{"formula": "orthorhombic BaSrAuGe2Si", "sg": "Fmmm", "xc": "DFT-r2SCAN", "per-atom electron population of the occupied Ba(5p) states": 6.0, "band center ε_5p − E_F of occupied Ba states [eV]": -13.58, "per-atom electron population of the occupied Au(5d) states": 9.7, "band center ε_5d − E_F of occupied Au states [eV]": -5.15, "per-atom electron population of the occupied Ge(4s) states": 1.5, "band center ε_4s − E_F of occupied Ge states [eV]": -8.71}
{"formula": "monoclinic LaGd3S6", "sg": "P2_1/m", "xc": "DFT-r2SCAN", "per-atom electron population of the occupied S(3p) states": 4.7, "centroid of the occupied S 3p PDOS (E_VBM = 0) [eV]": -2.02}
{"formula": "orthorhombic CsBiCdTe3", "sg": "Cmcm", "xc": "r²SCAN+rVV10", "per-atom electron population of the occupied Cs(5p) states": 6.0, "centroid of the occupied Cs 5p PDOS (E_VBM = 0) [eV]": -8.28, "per-atom electron population of the occupied Bi(6s) states": 2.0, "centroid of the occupied Bi 6s PDOS (E_VBM = 0) [eV]": -10.42, "per-atom electron population of the occupied Bi(6p) states": 2.5, "per-atom electron population of the occupied Cd(4d) states": 10}
{"formula": "Na3Sc2NpS6", "sg": "C2/m", "xc": "DFT-r2SCAN", "per-atom electron population of the occupied Sc(3d) states": 1.6, "per-atom electron population of the occupied Np(6d) states": 2.0, "per-atom electron population of the occupied Np(5f) states": 4.2, "centroid of the occupied Np 5f PDOS (E_VBM = 0) [eV]": -0.40, "per-atom electron population of the occupied S(3p) states": 4.9, "centroid of the occupied S 3p PDOS (E_VBM = 0) [eV]": -3.25}
{"formula": "monoclinic Sc3BiSb2", "sg": "C2/c", "xc": "r²SCAN+rVV10", "per-atom electron population of the occupied Sc(3d) states": 1.8, "band center ε_3d − E_F of occupied Sc states [eV]": -2.18, "per-atom electron population of the occupied Bi(6s) states": 1.7, "band center ε_6s − E_F of occupied Bi states [eV]": -11.05, "per-atom electron population of the occupied Bi(6p) states": 4.0, "band center ε_6p − E_F of occupied Bi states [eV]": -2.43}
{"formula": "trigonal RaSr2Bi2", "sg": "P-3m1", "xc": "r²SCAN+rVV10", "per-atom electron population of the occupied Bi(6s) states": 1.8, "centroid of the occupied Bi 6s PDOS (E_VBM = 0) [eV]": -9.22, "per-atom electron population of the occupied Bi(6p) states": 5.0, "centroid of the occupied Bi 6p PDOS (E_VBM = 0) [eV]": -0.67}
{"formula": "monoclinic NaAg(CN)2", "sg": "C2/c", "xc": "DFT-r2SCAN", "per-atom electron population of the occupied Ag(4d) states": 9.7, "centroid of the occupied Ag 4d PDOS (E_VBM = 0) [eV]": -2.74, "per-atom electron population of the occupied C(2p) states": 2.5, "centroid of the occupied C 2p PDOS (E_VBM = 0) [eV]": -3.15, "per-atom electron population of the occupied N(2p) states": 3.7, "centroid of the occupied N 2p PDOS (E_VBM = 0) [eV]": -2.98}
{"formula": "rhombohedral Y8P3NS4", "sg": "R-3m", "xc": "DFT-r2SCAN", "per-atom electron population of the occupied S(3p) states": 4.7, "band center ε_3p − E_F of occupied S states [eV]": -5.06}